| Formula | Space group | Case | Functional | Remark | Result |
|---|---|---|---|---|---|
| a-Al2O3 (7.2 F/nm²) | - | C atom (in C2H6Ga; bonded to 3 H and Ga; one of 2 alike) of reacted GaMe3 (split into C2H6Ga (on F) and CH3 (on Al)), at a coverage of 0.90/nm² | HSE06 ΔSCF on r2SCAN+rVV10 geometries | not checked against measurements; one small patch, and a learned potential made the glass; the surface is metastable, as it has a lower form; other products may be lower | core-level C 1s binding-energy shift (relative to C bonded to 3 H and Ga in gaseous GaMe3) 1.37 eV |
| low-density a-InGaZnO4 model with ρ = 5.53 g·cm⁻³ | - | O atom (bonded to 1 In, 1 Ga and 1 Zn; 3.06 Å from the defect) at an O vacancy (charge +2; the missing O was bonded to 1 In, 1 Ga and 1 Zn; nearest metals Ga at 1.8 Å, Zn at 1.8 Å, In at 2.2 Å, Zn at 2.8 Å and Zn at 3.3 Å) | LAK on r2SCAN geometries | such values missed their lab check; a learned potential made the glass | quadrupole coupling C_Q of ¹⁷O 4.03 MHz |
| bare W(110) | - | reaction Mo(C6H6)2 → Mo(C6H6)* + C6H6* at a full inhibitor layer of butanethiol (bound by BuSH → C4H9* + S* + ½ H2; 2.7 per nm²), 1.48 nm² cell | r2SCAN+rVV10 | not checked against measurements; a structure isn't fully relaxed; from a constrained structure, not a true saddle; the inhibitors move aside, over an unknown barrier | transition-state energy (relative to the separated reactants) 1.31 eV; shift of the transition-state energy by the inhibitor (inhibited less uninhibited surface, each at its best site) 5.01 eV |
| Si substituting for Al at the coincidence interface of NiAl(110) with bcc Ta(110) | - | substituting on the most compressed Al site, one solute atom per 0.70 nm², matched at 2:3 surface cells, rotated by 0°, Ta strained by 0.1% and 0.1% | r2SCAN | not checked against measurements; an idealized interface, with no sites tried inside the Ta | segregation energy from a substitutional site in bulk NiAl (negative if bound) -0.04 eV |
| single Rh adatom at a B-type step on Rh(111) with Sb in every other edge site | - | - | RPBE | the same calculation in r2SCAN+rVV10 missed its lab check on barriers; the adatom is metastable, as it's lower once it enters or rearranges the surface; the added element's arrangement is assumed | hopping barrier on the upper terrace 0.191 eV; hopping barrier along the step's foot 0.576 eV; barrier for descending the step by a hop, from its upper edge 0.576 eV; Ehrlich-Schwoebel barrier by a hop (descent saddle less terrace saddle) 0.577 eV; barrier for descending the step by exchange, from its upper edge 0.298 eV; Ehrlich-Schwoebel barrier by exchange (descent saddle less terrace saddle) 0.299 eV |
| isolated neutral C–Cu atom pair | - | lowest-lying state found, rV(r)/(Z_1Z_2) in atomic units | scalar-relativistic r2SCAN | not checked against measurements | screening function (0.125 Å apart) 0.422; screening function (0.15 Å apart) 0.367; screening function (0.2 Å apart) 0.277; screening function (0.25 Å apart) 0.213; screening function (0.3 Å apart) 0.169; screening function (0.35 Å apart) 0.137 |
| gaseous hmds⁻ | - | singlet, anion of: bis(trimethylsilyl)aminyl radical | ωB97X-D3(BJ) | - | zero-point energy 6.145 eV |
| gas-phase reaction SnCl3(OPh) → SnCl3 + OPh | - | - | CCSD(T)//PBE0-D3(BJ) | not checked against measurements | bond dissociation enthalpy at 298 K 239.5 kJ/mol |
| surface reaction H2O(ads) + O(ads) → 2 OH(ads) on Co(0001) | - | - | harmonic transition-state theory on optB88-vdW//rev-vdW-DF2 | the same calculation in rev-vdW-DF2 missed its lab check on barriers; a lower minimum lies just before the saddle | log10 of the forward rate constant in s⁻¹ (200 °C, per site at unit coverages) 10.0; log10 of the forward rate constant in s⁻¹ (300 °C, per site at unit coverages) 10.4; log10 of the forward rate constant in s⁻¹ (400 °C, per site at unit coverages) 10.6 |
| gas-phase dissociative ionization e⁻ + SiCl2(NHtBu) → SiCl(NHtBu) + Cl⁺ + 2 e⁻ | - | - | B2GP-PLYP-D3(BJ)//ωB97X-D3(BJ) | not checked against measurements | thermochemical threshold energy at 0 K 15.57 eV |
| moly disilicide | I4/mmm | glide by [100] on the (011) slip plane, 0.98 Å between the planes across the cut, both in-plane directions shortened by 2% | r2SCAN | - | slip vector length 3.138 Å |
| formation of surface-bound ethylcyclopentadienyl and SiH3 from adsorbed cyclo[C(CH2CH3)(SiH3)CHCHCHCH] on the Si termination of NiSi2(111) | - | - | optB88-vdW//rev-vdW-DF2 | the same calculation in rev-vdW-DF2 missed its lab check | activation barrier from the adsorbed reactant 0.84 eV; energy of the transition state relative to the gas-phase reactant -0.13 eV |
| titanium disilicide | Fddd | C54 structure, axes b < a < c, in compression along [001], other stresses relaxed | r2SCAN | past the first instability in r2SCAN | true compressive stress (at 16% compressive strain) 84.9 GPa; true compressive stress (at 16.6% compressive strain) 85.3 GPa; true compressive stress (at 18% compressive strain) 82.9 GPa |
| loss of one H atom from adsorbed NHN to the Mo(111) surface, leaving N2* and H* | - | - | RPBE//rev-vdW-DF2 | - | activation barrier from the adsorbed reactant 0.59 eV |
| added chlorine atom in amorphous Ru50Ta50 | - | in one cell, at the highest saddle of the easiest endless path, with nearby atoms Ru 2.24, Ta 2.32, Ta 2.36, Ta 2.37, Ru 2.68, Ta 2.92 Å away, without zero-point energy | r2SCAN | not checked against measurements; a site's energy may be too low, if the glass itself settled; an unconverged hop may be higher; for H in metallic glasses such barriers are mostly above the measured ones; a learned potential made the glass | activation energy of diffusion 2.25 eV |
| boron monophosphide | F-43m | 90° Shockley partials, Burgers vector 1/6⟨112⟩, line along ⟨110⟩, glide plane (111), core structure: glide set, with the double-period reconstruction, dipole array with cores 16 Å apart | dielectric-dependent r2SCAN hybrid on r2SCAN geometries | the same calculation in HSE06 missed its lab check | highest filled level above the bulk valence band (over both cores, with a bulk gap of 2.0 eV) 0.20 eV; lowest empty level above the bulk valence band (over both cores, with a bulk gap of 2.0 eV) 1.51 eV |